When the 155Gd Mössbauer spectrum of Gd₂YMg₃Rh₂Cu (Amm2, no. 38) is calculated with r²SCAN, the Gd isomer shift relative to the SmPd₃ source is 0.17 mm/s, the quadrupole coupling eQV_zz at the Gd site is 2.72 mm/s, the electric field gradient Vzz at Gd is 6.17 ×10²¹ V/m² and the quadrupole asymmetry parameter for gadolinium is 0.71.
We ran r²SCAN on the 155Gd Mössbauer spectrum of GdNiBC (P4/nmm, no. 129) and found that its Gd isomer shift relative to the SmPd₃ source is 0.44 mm/s, its quadrupole coupling eQV_zz at the Gd site is 3.76 mm/s, its electric field gradient Vzz at Gd is 8.55 ×10²¹ V/m² and its quadrupole asymmetry parameter for gadolinium is 0.00.